Simulation summary

Compound	Case	Functional	Remark	O 1s BE shift vs. mean O BE of the defect-free film [eV]
amorphous InGaZnO4	O atom (neighbours Ga at 1.94 Å (which has 5 O), In at 2.08 Å (6 O), Zn at 2.12 Å (5 O), In at 2.39 Å (6 O); 2.18 Å from the defect) at an O vacancy (charge +2; the missing O was bonded to 1 In and 3 Zn; nearest metals Zn at 2.0 Å, Zn at 2.1 Å, In at 2.3 Å, Zn at 2.6 Å and In at 3.2 Å)	HSE06 ΔSCF on r²SCAN geometries	not checked against measurements; a learned potential made the glass; without the cell's charged background, about 0.2 eV higher per unit of positive charge	0.15